Simulation summary

According to rev-vdW-DF2, solid Cu4(C3H5O2)3(O2CCF3) (C3H5O2 has SMILES CCC(=O)[O-]) (molecular crystal, P-1, Z = 2 (primitive cell), ordered model of the disordered structure) has an average length of the Cu–O bonds of 1.879 Å, a mean bridged Cu-Cu distance of 2.666 Å, a min. intermol. O-H dist. of 2.34 Å, a shortest intermolecular H···H distance of 2.07 Å, a min. intermol. C-H dist. of 2.70 Å and a shortest intermolecular Cu···Cu distance of 3.32 Å.
At the rev-vdW-DF2 level, solid Cu(hfac)2 (molecular crystal, space group P-1, Z = 1 in the primitive cell) shows an average length of the Cu–O bonds of 1.939 Å, a min. intermol. F-C dist. of 3.00 Å, a min. intermol. F-H dist. of 2.44 Å, a shortest intermolecular F···F distance of 2.91 Å and a min. intermol. Cu-F dist. of 2.77 Å.